At the r2SCAN level, Ca3Pt4Zn7 [C2/m] shows an imaginary part of the dielectric constant due to interband transitions at 0.5 eV of 105, an imaginary part of the dielectric constant due to interband transitions at 0.75 eV of 57, an imaginary part of the dielectric constant due to interband transitions at 1 eV of 48, an imaginary part of the dielectric constant due to interband transitions at 1.25 eV of 39, an imaginary part of the dielectric constant due to interband transitions at 1.5 eV of 29 and an imaginary part of the dielectric constant due to interband transitions at 2 eV of 14. At the r2SCAN level, Heusler Pd2TiSn [Fm-3m, #225] shows an imaginary part of the dielectric constant due to interband transitions at 0.5 eV of 21, an imaginary part of the dielectric constant due to interband transitions at 0.75 eV of 23, an imaginary part of the dielectric constant due to interband transitions at 1 eV of 29, an imaginary part of the dielectric constant due to interband transitions at 1.25 eV of 20, an imaginary part of the dielectric constant due to interband transitions at 1.5 eV of 14 and an imaginary part of the dielectric constant due to interband transitions at 2 eV of 16. At the r2SCAN level, Pd6Au2Ga [P42/mnm, #136] shows an imaginary part of the dielectric constant due to interband transitions at 3 eV of 10 and an imaginary part of the dielectric constant due to interband transitions at 5 eV of 5.5. According to r2SCAN, Sc2PdAl [P4/mmm] has an imaginary part of the dielectric constant due to interband transitions at 3 eV of 9.3 and an imaginary part of the dielectric constant due to interband transitions at 5 eV of 11. At the r2SCAN level, LiSr2Ge3 [Fmmm, #69] shows an imaginary part of the dielectric constant due to interband transitions at 3 eV of 16 and an imaginary part of the dielectric constant due to interband transitions at 5 eV of 6.8. At the r2SCAN+rVV10 level, MoSb [P4/nmm, #129] shows an imaginary part of the dielectric constant due to interband transitions at 3 eV of 24 and an imaginary part of the dielectric constant due to interband transitions at 5 eV of 14. According to r2SCAN, Ni5SnAs [P4/mmm, #123] has an imaginary part of the dielectric constant due to interband transitions at 3 eV of 11 and an imaginary part of the dielectric constant due to interband transitions at 5 eV of 7.3. According to r2SCAN, La5Sn3Br [P63/mcm] has an imaginary part of the dielectric constant due to interband transitions at 0.5 eV of 21, an imaginary part of the dielectric constant due to interband transitions at 0.75 eV of 18, an imaginary part of the dielectric constant due to interband transitions at 1 eV of 23, an imaginary part of the dielectric constant due to interband transitions at 1.25 eV of 19, an imaginary part of the dielectric constant due to interband transitions at 1.5 eV of 17 and an imaginary part of the dielectric constant due to interband transitions at 2 eV of 14. According to r2SCAN, Sc3AuAl3Sn2 [P-62m] has an imaginary part of the dielectric constant due to interband transitions at 0.5 eV of 27, an imaginary part of the dielectric constant due to interband transitions at 0.75 eV of 20, an imaginary part of the dielectric constant due to interband transitions at 1 eV of 25, an imaginary part of the dielectric constant due to interband transitions at 1.25 eV of 26, an imaginary part of the dielectric constant due to interband transitions at 1.5 eV of 27 and an imaginary part of the dielectric constant due to interband transitions at 2 eV of 20. At the r2SCAN level, Hf (hafnium) [P63/mmc, #194] shows an imaginary part of the dielectric constant due to interband transitions at 3 eV of 14 and an imaginary part of the dielectric constant due to interband transitions at 5 eV of 7.4. According to r2SCAN, Sc2AlSnC [P4/mmm, #123] has an imaginary part of the dielectric constant due to interband transitions at 0.5 eV of 24, an imaginary part of the dielectric constant due to interband transitions at 0.75 eV of 16, an imaginary part of the dielectric constant due to interband transitions at 1 eV of 13, an imaginary part of the dielectric constant due to interband transitions at 1.25 eV of 14, an imaginary part of the dielectric constant due to interband transitions at 1.5 eV of 17 and an imaginary part of the dielectric constant due to interband transitions at 2 eV of 20. According to r2SCAN, SrRh2Si [Pmmn, #59] has an imaginary part of the dielectric constant due to interband transitions at 3 eV of 11 and an imaginary part of the dielectric constant due to interband transitions at 5 eV of 5.6. According to r2SCAN, ScFe3Si2 [P6/mmm, #191] has an imaginary part of the dielectric constant due to interband transitions at 3 eV of 13 and an imaginary part of the dielectric constant due to interband transitions at 5 eV of 7.3. At the r2SCAN level, ScMgAuIn [F-43m, #216] shows an imaginary part of the dielectric constant due to interband transitions at 0.5 eV of 19, an imaginary part of the dielectric constant due to interband transitions at 0.75 eV of 35, an imaginary part of the dielectric constant due to interband transitions at 1 eV of 36, an imaginary part of the dielectric constant due to interband transitions at 1.25 eV of 22, an imaginary part of the dielectric constant due to interband transitions at 1.5 eV of 14 and an imaginary part of the dielectric constant due to interband transitions at 2 eV of 11. At the r2SCAN level, Mo2CuGa5 [P-4m2, #115] shows an imaginary part of the dielectric constant due to interband transitions at 3 eV of 23 and an imaginary part of the dielectric constant due to interband transitions at 5 eV of 20. At the r2SCAN level, Zr (zirconium) [P63/mmc, #194] shows an imaginary part of the dielectric constant due to interband transitions at 0.5 eV of 108, an imaginary part of the dielectric constant due to interband transitions at 0.75 eV of 68, an imaginary part of the dielectric constant due to interband transitions at 1 eV of 36, an imaginary part of the dielectric constant due to interband transitions at 1.25 eV of 28, an imaginary part of the dielectric constant due to interband transitions at 1.5 eV of 25 and an imaginary part of the dielectric constant due to interband transitions at 2 eV of 18. At the r2SCAN level, Ca2GaSn4 [I4/mmm] shows an imaginary part of the dielectric constant due to interband transitions at 0.5 eV of 104, an imaginary part of the dielectric constant due to interband transitions at 0.75 eV of 69, an imaginary part of the dielectric constant due to interband transitions at 1 eV of 46, an imaginary part of the dielectric constant due to interband transitions at 1.25 eV of 36, an imaginary part of the dielectric constant due to interband transitions at 1.5 eV of 30 and an imaginary part of the dielectric constant due to interband transitions at 2 eV of 14. At the r2SCAN+rVV10 level, Cu2HgGeTe3S [Cm, #8] shows an imaginary part of the dielectric constant due to interband transitions at 0.5 eV of 4.1, an imaginary part of the dielectric constant due to interband transitions at 0.75 eV of 4.5, an imaginary part of the dielectric constant due to interband transitions at 1 eV of 5.9, an imaginary part of the dielectric constant due to interband transitions at 1.25 eV of 9.4, an imaginary part of the dielectric constant due to interband transitions at 1.5 eV of 11 and an imaginary part of the dielectric constant due to interband transitions at 2 eV of 7.8. At the r2SCAN level, LaPd4CuZn2 [R-3m, #166] shows an imaginary part of the dielectric constant due to interband transitions at 3 eV of 11 and an imaginary part of the dielectric constant due to interband transitions at 5 eV of 5.1. According to r2SCAN, Nb12RuSn3 [Pmmm] has an imaginary part of the dielectric constant due to interband transitions at 3 eV of 18 and an imaginary part of the dielectric constant due to interband transitions at 5 eV of 10. According to r2SCAN, TiIr [Cmcm, #63] has an imaginary part of the dielectric constant due to interband transitions at 3 eV of 27 and an imaginary part of the dielectric constant due to interband transitions at 5 eV of 15. According to r2SCAN, ZrTiRh [P4/nmm, #129] has an imaginary part of the dielectric constant due to interband transitions at 3 eV of 17 and an imaginary part of the dielectric constant due to interband transitions at 5 eV of 11. At the r2SCAN level, Y2Nb3Si4 [P21/c, #14] shows an imaginary part of the dielectric constant due to interband transitions at 0.5 eV of 45, an imaginary part of the dielectric constant due to interband transitions at 0.75 eV of 32, an imaginary part of the dielectric constant due to interband transitions at 1 eV of 32, an imaginary part of the dielectric constant due to interband transitions at 1.25 eV of 28, an imaginary part of the dielectric constant due to interband transitions at 1.5 eV of 22 and an imaginary part of the dielectric constant due to interband transitions at 2 eV of 17. At the r2SCAN level, Nb5Al4 [P63/mcm, #193] shows an imaginary part of the dielectric constant due to interband transitions at 0.5 eV of 64, an imaginary part of the dielectric constant due to interband transitions at 0.75 eV of 54, an imaginary part of the dielectric constant due to interband transitions at 1 eV of 44, an imaginary part of the dielectric constant due to interband transitions at 1.25 eV of 37, an imaginary part of the dielectric constant due to interband transitions at 1.5 eV of 29 and an imaginary part of the dielectric constant due to interband transitions at 2 eV of 20.